Relaxed structures from a DFT study of H on N's site at the threading mixed (a+c) dislocation in AlN (P63mc)

They can include metastable forms and reference structures, such as a clean host or a free molecule. Learned potentials proposed many of the starting structures, and made any amorphous part.

The defect in the dipole's cell (Al336HN335, charge +2), relaxed in r2SCAN:
672
Lattice="18.421 -18.8895 1.8583 18.7425 18.8895 -2.6399 0 0 9.9566" pbc="T T T"
N 13.574 11.787 -1.646
N 22.9 11.656 -1.544
Al 27.48 7.241 -1.426
N 16.729 11.732 -1.429
N 19.845 11.692 -1.407
Al 25.937 9.858 -1.279
N 21.578 14.375 -1.264
N 15.401 14.492 -1.258
N 18.513 14.41 -1.206
Al 26.059 4.587 -1.062
Al 24.431 7.212 -1.091
Al 13.518 9.903 -1.127
Al 15.117 7.188 -0.987
Al 22.88 9.872 -1.001
Al 24.469 12.523 -1.02
Al 23.027 4.524 -0.855
Al 18.264 7.204 -0.878
Al 21.368 7.2 -0.913
Al 16.673 9.903 -0.914
Al 19.799 9.887 -0.879
Al 15.198 12.643 -0.859
N 17.324 17.149 -0.907
N 20.403 17.098 -0.947
Al 27.892 2.048 -0.779
Al 16.832 4.508 -0.798
Al 19.953 4.515 -0.775
Al 18.333 12.59 -0.758
Al 21.424 12.568 -0.809
Al 24.826 1.872 -0.695
Al 34.507 0.988 -0.602
Al 31.428 1.232 -0.619
Al 18.671 1.817 -0.588
Al 21.753 1.823 -0.619
Al 29.559 -0.454 -0.511
Al 17.043 15.332 -0.533
Al 20.111 15.285 -0.546
Al 26.575 -0.725 -0.425
N 31.861 4.668 -0.329
Al 18.931 18.014 -0.234
Al 9.443 0.452 -0.068
Al 33.409 3.705 -0.091
Al 28.172 -3.203 -0.036
N 7.098 4.418 -0.008
Al 6.559 0.781 0.064
Al 3.506 0.87 0.08
Al 27.167 -6.227 0.17
Al 13.173 -3.685 0.224
N 28.956 4.661 0.3
N 8.835 7.105 0.307
Al 5.433 3.538 0.397
N 10.373 4.275 0.482
N 27.426 7.258 0.453
N 10.406 9.919 0.463
N 8.719 -4.667 0.626
Al 8.622 3.43 0.607
N 25.893 9.885 0.605
Al 11.764 -6.374 0.695
Al 30.431 -6.259 0.719
H 31.052 -4.399 0.72
Al 30.526 3.929 0.701
Al 7.191 6.205 0.705
N 11.964 7.119 0.666
N 7.173 -7.276 0.784
N 26.044 4.561 0.818
N 24.408 7.212 0.795
N 13.536 9.92 0.79
Al 29.003 6.42 0.865
N 15.131 7.182 0.925
N 22.851 9.889 0.891
N 24.414 12.564 0.867
Al 10.253 -9.02 0.962
Al 10.273 -3.874 0.989
N 32.654 -1.613 1.011
N 13.676 4.411 0.967
N 23.038 4.507 1.038
N 18.27 7.202 1.026
N 21.363 7.198 0.982
Al 27.467 9.014 1.027
N 16.672 9.915 0.994
N 19.784 9.9 1.02
N 27.948 1.959 1.104
N 16.853 4.49 1.11
N 19.971 4.502 1.125
Al 10.358 6.117 1.05
N 18.304 12.616 1.145
N 21.381 12.597 1.087
N 15.184 12.664 1.051
Al 8.745 -6.415 1.194
N 5.829 -4.575 1.169
N 24.869 1.826 1.205
Al 11.937 8.956 1.217
Al 32.451 -3.408 1.341
N 34.519 1.025 1.3
N 31.468 1.329 1.272
N 12.501 1.612 1.328
N 15.603 1.761 1.309
N 18.697 1.798 1.314
N 21.784 1.801 1.282
Al 25.975 6.351 1.293
N 29.552 -0.517 1.351
Al 27.607 3.751 1.372
Al 13.557 6.248 1.429
Al 24.41 8.986 1.365
Al 13.593 11.704 1.424
N 20.048 15.322 1.352
N 16.97 15.353 1.369
N 7.799 -1.968 1.499
N 20.508 -0.908 1.512
N 23.584 -0.896 1.485
N 26.643 -0.821 1.464
Al 12.16 3.435 1.544
Al 22.926 6.305 1.536
Al 15.097 8.992 1.487
Al 22.922 11.65 1.546
N 4.735 -1.834 1.616
N 11.32 -1.33 1.629
N 14.348 -0.996 1.627
N 17.429 -0.92 1.556
Al 24.606 3.638 1.626
Al 16.721 6.301 1.606
Al 19.842 6.304 1.635
Al 18.238 8.998 1.6
Al 21.341 8.984 1.558
Al 16.735 11.7 1.644
N 22.325 -14.387 1.719
N 19.207 -14.341 1.735
Al 7.392 -3.749 1.727
N 19.226 -3.616 1.736
N 22.315 -3.616 1.705
N 25.423 -3.586 1.743
N 28.533 -3.426 1.735
Al 34.298 -0.792 1.672
Al 15.319 3.576 1.718
Al 21.543 3.61 1.741
Al 19.853 11.676 1.674
N 18.876 18.05 1.663
N 16.164 -3.637 1.85
Al 31.306 -0.522 1.803
N 9.415 0.487 1.793
Al 18.448 3.608 1.771
N 33.382 3.773 1.779
Al 15.395 14.429 1.825
Al 21.572 14.353 1.821
N 16.148 -14.278 1.888
N 20.929 -11.688 1.871
N 24.078 -11.734 1.932
N 19.423 -8.996 1.948
N 22.543 -9.022 1.925
N 17.834 -6.313 1.946
N 20.928 -6.319 1.858
N 24.051 -6.32 1.889
Al 23.363 0.924 1.915
Al 26.476 1.02 1.86
Al 29.62 1.455 1.928
Al 18.505 14.382 1.87
Al 18.854 -17.977 1.975
N 17.83 -11.65 1.966
Al 4.413 -3.643 1.992
N 6.567 0.822 1.952
Al 14.125 0.83 2.006
N 3.522 0.898 1.977
Al 17.191 0.894 1.982
Al 20.272 0.906 1.959
N 16.335 -8.987 2.117
N 25.69 -9.023 2.053
N 27.208 -6.258 2.072
N 13.147 -3.76 2.09
Al 28.278 -1.597 2.143
Al 33.058 1.991 2.055
Al 20.391 17.073 2.131
Al 20.735 -15.295 2.225
N 14.761 -11.616 2.232
N 14.772 -6.346 2.17
Al 19.001 -1.804 2.192
Al 22.076 -1.797 2.158
Al 25.162 -1.75 2.152
Al 11.174 0.52 2.177
Al 17.323 17.123 2.167
Al 17.665 -15.256 2.307
Al 15.938 -1.828 2.272
Al 9.492 -1.494 2.335
Al 6.355 -1.016 2.286
N 5.457 3.575 2.304
Al 22.47 -12.617 2.427
N 13.262 -8.978 2.432
Al 17.724 -4.511 2.438
Al 20.786 -4.51 2.356
Al 23.887 -4.499 2.367
Al 12.897 -1.971 2.388
Al 3.261 -0.922 2.354
Al 19.37 -12.582 2.451
Al 20.973 -9.906 2.505
Al 19.391 -7.204 2.51
Al 22.487 -7.216 2.477
Al 27.064 -4.402 2.454
N 8.643 3.443 2.501
N 30.398 3.678 2.463
Al 16.314 -12.538 2.635
N 11.72 -11.6 2.647
Al 17.892 -9.883 2.608
Al 24.093 -9.933 2.551
Al 25.62 -7.197 2.58
N 11.712 -6.344 2.574
N 30.434 -6.184 2.604
Al 14.71 -4.556 2.64
N 7.221 6.226 2.614
Al 16.335 -7.208 2.678
Al 8.2 1.595 2.657
Al 5.121 1.745 2.668
Al 2.043 1.804 2.679
N 28.953 6.361 2.743
Al 27.232 -9.956 2.751
N 10.202 -8.997 2.842
N 10.144 -3.656 2.76
Al 31.952 4.592 2.787
Al 14.833 -9.859 2.864
Al 28.753 -7.153 2.886
N 27.421 8.981 2.909
Al 13.29 -12.481 3.017
Al 13.291 -7.211 2.996
N 10.415 6.127 2.973
N 8.688 -6.36 3.072
Al 11.701 -4.555 3.091
Al 7.101 4.373 3.055
N 11.967 8.961 3.137
Al 11.785 -9.853 3.249
N 32.278 -3.462 3.195
N 27.518 3.662 3.239
N 25.927 6.311 3.179
Al 30.697 -4.449 3.318
N 13.583 6.243 3.339
N 24.372 8.966 3.253
N 13.57 11.755 3.323
Al 10.262 -7.248 3.438
N 12.138 3.451 3.435
Al 29.073 4.625 3.414
N 22.888 6.279 3.43
Al 8.798 7.075 3.37
N 15.103 9.008 3.398
N 22.901 11.655 3.435
N 24.548 3.591 3.516
N 16.713 6.296 3.511
N 19.817 6.291 3.535
N 18.227 9.006 3.502
N 21.318 8.979 3.453
Al 10.349 9.865 3.542
N 7.287 -3.661 3.593
N 34.251 -0.775 3.562
N 15.297 3.561 3.624
N 21.5 3.578 3.639
Al 10.411 4.288 3.565
Al 27.479 7.241 3.552
N 16.723 11.735 3.551
N 19.845 11.69 3.572
Al 8.84 -4.624 3.744
N 31.302 -0.576 3.677
N 18.415 3.585 3.674
Al 11.944 7.11 3.727
Al 25.937 9.858 3.699
N 21.582 14.373 3.714
N 15.415 14.491 3.728
N 23.323 0.882 3.816
N 26.437 0.955 3.761
N 29.558 1.317 3.815
N 18.525 14.407 3.772
N 18.867 -17.95 3.875
Al 7.223 -7.256 3.883
N 4.338 -3.595 3.882
N 14.098 0.797 3.901
N 17.157 0.862 3.881
N 20.234 0.872 3.86
N 33.036 2.033 3.937
Al 26.061 4.582 3.916
Al 24.431 7.21 3.887
Al 13.511 9.898 3.87
N 28.248 -1.704 4.041
Al 13.652 4.446 4.029
Al 15.116 7.185 3.995
Al 22.88 9.871 3.978
Al 24.468 12.523 3.959
N 20.409 17.097 4.032
N 20.75 -15.269 4.127
N 18.964 -1.838 4.09
N 22.048 -1.832 4.057
N 25.143 -1.796 4.052
Al 32.672 -1.641 4.077
N 11.154 0.553 4.052
Al 23.03 4.521 4.123
Al 18.264 7.204 4.101
Al 21.369 7.198 4.066
Al 16.67 9.903 4.066
Al 19.799 9.886 4.1
Al 15.175 12.632 4.125
N 17.333 17.152 4.075
N 17.667 -15.229 4.202
N 15.898 -1.867 4.167
N 9.432 -1.382 4.236
N 6.293 -0.959 4.188
Al 27.903 2.031 4.203
Al 16.833 4.507 4.182
Al 19.954 4.514 4.203
Al 18.331 12.588 4.222
Al 21.423 12.567 4.17
N 19.368 -12.563 4.347
N 22.484 -12.594 4.329
Al 5.847 -4.597 4.268
N 17.684 -4.54 4.33
N 20.762 -4.534 4.255
N 23.88 -4.523 4.27
N 12.877 -2.027 4.266
N 3.2 -0.876 4.254
Al 31.424 1.22 4.349
Al 24.838 1.858 4.282
N 20.97 -9.898 4.404
N 19.369 -7.214 4.406
N 22.483 -7.222 4.38
N 27.055 -4.45 4.378
Al 34.514 0.988 4.371
Al 12.502 1.673 4.399
Al 15.586 1.789 4.384
Al 18.673 1.816 4.39
Al 21.758 1.821 4.359
Al 20.118 15.284 4.435
N 16.294 -12.519 4.521
N 17.871 -9.878 4.5
N 24.108 -9.925 4.458
N 25.637 -7.209 4.493
N 14.649 -4.593 4.524
Al 26.626 -0.789 4.542
Al 29.573 -0.495 4.464
N 8.147 1.664 4.548
Al 17.075 15.332 4.46
Al 17.39 -17.036 4.599
N 16.293 -7.223 4.566
Al 7.748 -2.043 4.6
Al 17.41 -0.897 4.634
Al 20.484 -0.889 4.59
Al 23.559 -0.871 4.565
N 1.995 1.845 4.577
N 5.077 1.794 4.567
N 31.871 4.676 4.648
N 27.261 -9.965 4.668
Al 4.711 -1.866 4.695
Al 11.292 -1.212 4.725
Al 14.334 -0.956 4.704
Al 18.94 18.016 4.746
Al 19.247 -14.371 4.817
Al 22.348 -14.416 4.793
N 14.793 -9.871 4.75
N 28.776 -7.197 4.781
Al 19.209 -3.598 4.815
Al 22.287 -3.597 4.779
Al 25.389 -3.556 4.806
N 13.24 -12.518 4.895
Al 20.941 -11.701 4.949
N 13.233 -7.241 4.879
Al 20.913 -6.308 4.936
Al 16.161 -3.612 4.936
Al 9.444 0.453 4.91
Al 33.411 3.703 4.886
Al 16.21 -14.312 4.98
Al 24.069 -11.751 5
Al 19.431 -8.994 5.029
Al 22.531 -9.021 4.999
Al 17.836 -6.3 5.03
Al 24.019 -6.309 4.964
N 11.616 -4.637 4.959
Al 28.497 -3.419 4.967
Al 6.561 0.781 5.042
N 7.1 4.42 4.971
Al 17.864 -11.662 5.053
N 11.737 -9.883 5.129
Al 25.658 -9.034 5.117
Al 27.149 -6.258 5.133
N 30.234 -4.415 5.108
Al 3.508 0.87 5.058
Al 16.361 -8.984 5.206
Al 13.174 -3.685 5.202
Al 14.815 -11.637 5.325
N 10.202 -7.282 5.317
Al 14.792 -6.325 5.265
N 28.956 4.668 5.275
N 8.835 7.11 5.289
Al 5.435 3.539 5.375
N 27.426 7.26 5.431
Al 13.306 -8.987 5.527
Al 30.318 -6.337 5.493
N 10.375 4.277 5.462
N 10.397 9.934 5.463
N 8.72 -4.668 5.604
Al 8.623 3.432 5.587
N 11.964 7.126 5.645
N 25.892 9.887 5.583
Al 11.781 -11.625 5.746
Al 11.764 -6.374 5.674
Al 30.531 3.944 5.666
Al 7.192 6.207 5.685
N 7.173 -7.276 5.762
N 26.043 4.564 5.795
Al 29.004 6.425 5.843
N 24.407 7.214 5.773
N 13.514 9.962 5.783
N 24.411 12.564 5.846
Al 10.253 -9.02 5.94
N 13.676 4.415 5.946
N 15.125 7.195 5.905
N 22.849 9.89 5.869
Al 10.273 -3.875 5.967
N 32.702 -1.53 5.98
N 23.037 4.509 6.015
Al 10.36 6.122 6.029
N 18.268 7.206 6.004
N 21.362 7.2 5.96
Al 27.466 9.016 6.005
N 16.667 9.922 5.97
N 19.78 9.903 5.999
N 15.152 12.665 6.025
N 5.831 -4.576 6.147
N 27.957 1.966 6.085
N 16.852 4.494 6.088
N 19.97 4.504 6.103
N 18.291 12.618 6.123
N 21.376 12.598 6.066
Al 8.745 -6.415 6.172
N 31.468 1.339 6.243
N 24.865 1.832 6.18
Al 11.933 8.969 6.196
N 29.563 -0.534 6.328
N 34.532 1.044 6.278
N 12.501 1.614 6.306
N 15.603 1.763 6.287
N 18.696 1.8 6.292
N 21.783 1.803 6.259
Al 27.608 3.758 6.346
Al 25.974 6.354 6.271
Al 24.408 8.988 6.343
N 16.916 15.349 6.349
N 20.028 15.32 6.332
Al 32.636 -3.278 6.375
N 26.63 -0.81 6.431
Al 13.556 6.253 6.407
Al 13.504 11.8 6.375
N 17.341 -16.999 6.495
N 7.8 -1.968 6.478
N 17.428 -0.919 6.534
N 20.507 -0.907 6.49
N 23.58 -0.892 6.462
Al 12.159 3.437 6.521
Al 22.925 6.307 6.514
Al 15.085 9.015 6.461
Al 21.338 8.986 6.537
Al 22.918 11.652 6.525
N 4.738 -1.834 6.595
N 11.32 -1.329 6.607
N 14.348 -0.996 6.605
Al 24.604 3.642 6.601
Al 16.717 6.307 6.583
Al 19.84 6.307 6.613
Al 18.232 9.003 6.578
Al 16.712 11.71 6.618
N 18.863 18.048 6.642
N 22.326 -14.386 6.697
N 19.208 -14.341 6.713
Al 7.392 -3.749 6.706
N 19.225 -3.615 6.713
N 22.31 -3.614 6.681
N 25.414 -3.578 6.712
Al 34.328 -0.757 6.668
Al 15.319 3.578 6.696
Al 18.447 3.61 6.749
Al 21.542 3.612 6.719
Al 19.844 11.68 6.651
N 20.93 -11.688 6.849
N 20.928 -6.319 6.837
N 16.164 -3.637 6.828
Al 31.31 -0.495 6.791
N 9.415 0.488 6.772
Al 26.471 1.031 6.823
N 33.382 3.777 6.756
Al 15.284 14.425 6.796
Al 21.561 14.354 6.8
N 16.15 -14.279 6.866
N 17.831 -11.651 6.945
N 24.079 -11.733 6.91
N 19.423 -8.996 6.926
N 22.543 -9.021 6.903
N 17.834 -6.313 6.924
N 24.051 -6.319 6.871
N 28.508 -3.41 6.88
N 6.568 0.823 6.931
Al 20.271 0.907 6.937
Al 23.361 0.928 6.891
Al 29.638 1.51 6.918
Al 18.474 14.383 6.853
Al 18.858 -17.976 6.953
N 25.689 -9.022 7.029
N 27.197 -6.248 7.044
Al 4.415 -3.643 6.971
Al 14.125 0.831 6.984
N 3.524 0.898 6.956
Al 17.19 0.895 6.96
Al 33.062 1.997 7.032
N 16.336 -8.986 7.095
N 14.772 -6.345 7.148
Al 30.186 -4.273 7.1
N 13.147 -3.76 7.068
Al 22.072 -1.795 7.133
Al 25.153 -1.742 7.122
Al 28.235 -1.545 7.104
Al 17.302 17.12 7.149
Al 20.381 17.073 7.11
Al 20.737 -15.294 7.203
N 14.764 -11.614 7.209
Al 15.938 -1.828 7.25
Al 18.999 -1.804 7.17
Al 11.174 0.521 7.156
Al 17.667 -15.256 7.285
Al 20.783 -4.509 7.333
Al 23.875 -4.496 7.333
Al 9.492 -1.494 7.313
Al 6.356 -1.015 7.265
Al 3.264 -0.922 7.334
N 5.459 3.578 7.283
Al 19.371 -12.582 7.429
Al 22.471 -12.617 7.405
N 13.263 -8.977 7.411
N 30.355 -6.132 7.411
Al 17.724 -4.511 7.416
Al 26.984 -4.411 7.433
Al 12.897 -1.971 7.366
N 30.393 3.67 7.426
Al 20.974 -9.906 7.483
Al 24.094 -9.932 7.529
Al 19.391 -7.204 7.488
Al 22.487 -7.216 7.456
N 8.645 3.446 7.48
Al 16.315 -12.538 7.613
N 11.722 -11.599 7.625
Al 17.893 -9.883 7.587
Al 25.621 -7.198 7.559
N 11.711 -6.343 7.552
Al 14.71 -4.556 7.618
Al 8.2 1.596 7.635
Al 5.122 1.746 7.646
N 7.226 6.234 7.594
Al 27.231 -9.948 7.738
Al 16.335 -7.208 7.656
N 10.143 -3.656 7.738
Al 2.046 1.805 7.657
N 28.954 6.36 7.722
Al 14.834 -9.857 7.843
N 10.202 -8.996 7.821
Al 28.77 -7.109 7.848
Al 31.949 4.587 7.764
N 27.422 8.982 7.888
Al 13.294 -12.476 7.996
Al 13.291 -7.21 7.974
Al 7.103 4.378 8.034
N 10.417 6.133 7.951
N 8.687 -6.36 8.051
Al 11.701 -4.555 8.07
N 32.118 -3.471 8.107
N 11.975 8.971 8.112
Al 11.785 -9.851 8.226
N 27.516 3.673 8.212
N 25.926 6.314 8.157
N 24.372 8.968 8.231
N 13.582 6.247 8.318
Al 8.805 7.088 8.348
Al 10.261 -7.247 8.416
N 12.137 3.453 8.412
Al 29.075 4.624 8.395
N 22.887 6.282 8.408
N 15.107 9.013 8.37
N 21.318 8.98 8.432
N 24.544 3.6 8.492
Al 10.41 4.291 8.542
N 16.713 6.297 8.488
N 19.816 6.292 8.513
N 18.228 9.006 8.48
Al 10.379 9.905 8.513
N 7.284 -3.661 8.571
N 34.225 -0.776 8.553
N 15.296 3.562 8.602
N 21.498 3.58 8.617
Al 8.838 -4.624 8.723
N 31.286 -0.549 8.662
N 26.418 0.985 8.727
N 18.414 3.586 8.652
Al 11.944 7.115 8.705
N 20.231 0.873 8.838
N 23.317 0.887 8.793
N 29.558 1.352 8.801
N 18.871 -17.948 8.854
Al 7.221 -7.255 8.861
N 4.331 -3.596 8.861
N 14.097 0.798 8.879
N 17.155 0.863 8.859
N 33.036 2.04 8.914
N 22.039 -1.831 9.035
N 25.127 -1.783 9.029
N 28.186 -1.589 8.991
N 11.153 0.554 9.03
Al 13.651 4.447 9.007
N 20.752 -15.268 9.106
N 15.897 -1.867 9.145
N 18.961 -1.839 9.068
Al 32.623 -1.655 9.061
N 17.67 -15.224 9.18
Al 5.843 -4.596 9.246
N 20.753 -4.535 9.232
N 23.851 -4.526 9.24
N 12.876 -2.026 9.245
N 9.431 -1.382 9.214
N 6.29 -0.959 9.167
N 3.194 -0.876 9.233
N 19.369 -12.562 9.326
N 22.486 -12.592 9.308
N 17.681 -4.541 9.309
N 26.972 -4.437 9.33
N 20.972 -9.897 9.382
N 24.115 -9.919 9.437
N 19.369 -7.215 9.384
N 22.486 -7.223 9.359
Al 12.501 1.674 9.377
Al 15.585 1.789 9.362
N 16.294 -12.518 9.499
N 17.871 -9.878 9.479
N 16.292 -7.224 9.545
N 25.66 -7.197 9.474
N 14.648 -4.593 9.502
Al 23.543 -0.864 9.544
N 8.146 1.664 9.526
N 5.075 1.793 9.545
Al 17.398 -17.027 9.581
Al 7.746 -2.042 9.578
Al 17.408 -0.897 9.613
Al 20.478 -0.888 9.569
N 1.991 1.844 9.555
N 14.792 -9.872 9.729
N 27.277 -9.936 9.654
Al 4.707 -1.866 9.673
Al 11.291 -1.212 9.703
Al 14.333 -0.956 9.682
Al 19.249 -14.369 9.796
Al 22.349 -14.415 9.772
N 28.877 -7.06 9.791
Al 19.203 -3.599 9.794
Al 22.269 -3.596 9.76
Al 25.318 -3.545 9.799
N 13.238 -12.521 9.875
Al 20.943 -11.7 9.928
N 13.233 -7.241 9.857
Al 20.913 -6.308 9.914
Al 24.022 -6.309 9.942
N 11.616 -4.636 9.937
Al 16.16 -3.612 9.914
Al 16.21 -14.31 9.958
Al 17.865 -11.662 10.031
Al 24.072 -11.747 9.98
Al 19.431 -8.994 10.008
Al 22.532 -9.021 9.978
Al 17.835 -6.301 10.008
N 11.737 -9.883 10.107
Al 25.664 -9.024 10.1
Al 16.361 -8.984 10.185
Al 14.792 -6.325 10.243
Al 14.814 -11.638 10.304
N 10.202 -7.282 10.295
Al 13.306 -8.987 10.506
Al 11.782 -11.625 10.725
N 17.337 -16.999 11.476
